crystal  case  theory  remark  result
O interstitial near SiO2 on polar-face 4H-SiC  0.6 Å into a-SiO2 from interface 2 (C-face 4H-SiC(000-1)/SiO2), coordinated by 2 Si in charge state 0, by 2 Si in charge state -2  HSE06  one site in one model; a metastable level; includes a wider rearrangement of the stack; its rebonding leaves an atom further out short of a bond; the defect moves or rebonds away from this site; this method missed its lab check  transition level above valence band of 4H-SiC (0/-1) 3.07 eV; transition level below conduction band of 4H-SiC (0/-1) 0.07 eV; transition level above valence band of amorphous SiO2 (0/-1) 5.29 eV; transition level below conduction band of amorphous SiO2 (0/-1) 2.18 eV
interstitial carbon close to the interface of Al2O3 with the (0001) face of 4H-SiC  4.0 Å into the amorphous Al2O3 from interface 2, the C face, (000-1), of 4H-SiC against Al2O3, bonded to 1 Al + 2 O at charge +2, bonded to 5 Al at charge -4  TASK  one site in one model; includes a wider rearrangement of the stack; its depth differs with its charge; the same calculation in HSE06 missed its lab check  transition level above valence band of 4H-SiC (0/-3) 2.06 eV